{"compound": "titanium tin platinum sulfide (TiSnPtS6)", "space_group": "P3m1, trigonal", "system": "[1-100]–[11-20] shear strain: +5.4%", "method": "rVV10", "σ_shear [GPa]": 2.683}